DFT results

BaBi2B2O7 (R32)
functional: r2SCAN
volume: 14.5 Å³/atom

Hf6CN2(11-20) slab (P-31m, trigonal), 8.3 Å thin film
functional: r2SCAN
mean distance to the nearest neighbour: 2.198 Å
distance between the film's outermost nuclei: 7.076 Å
shortest distance between two atoms: 2.102 Å

LiCNS(010) slab (Pnma, orthorhombic), 9.1 Å thin film
functional: PBEsol+D3(BJ)
ionization potential: 5.88 eV

Pd2NiAu(10-10) slab (R-3m, rhombohedral), 4.8 Å thin film
functional: PBEsol
surface energy: 1.70 J/m2

NbMo4(010) slab (Fmmm, orthorhombic), 9.0 Å thin film
functional: r2SCAN+SOC
density of states within about 0.2 eV of the Fermi level: 0.832 states/eV per atom

Ta2NbMo2S10 (P1, triclinic), antimony dopant on a sulfur site (site 5 of 10), 1 out of 20
functional: HSE06+D3(BJ)
substitution energy: 2.50 eV

MnPtS4 (P2/m)
functional: PBE0-1/3
largest spin moment on one atom: 3.640 μB

Sr2CuZn7 (C222, orthorhombic)
functional: r2SCAN
lattice constant a: 6.183 Å
lattice constant b: 6.212 Å
lattice constant c: 10.28 Å

BaSrNH (Cm, monoclinic)
functional: MACE-MPA-0 (machine-learned potential)
formation energy: -0.56 eV/atom

Sc4AgCu (P4/mmm, tetragonal)
functional: HSE06
calculated band gap: 0.00 eV

Ca3MnN4 (Pmn21), Sc substituting for Ca (site 1 of 2), 1 in 12
functional: HISS
net spin moment of the cell: 5 μB
largest spin moment on one atom: 1.905 μB

Sn3Si7 (Imm2), neutral Si vacancy (site 1 of 7), 30-atom cell
functional: HISS
density of states within about 0.4 eV of the Fermi level: 0.157 states/eV per atom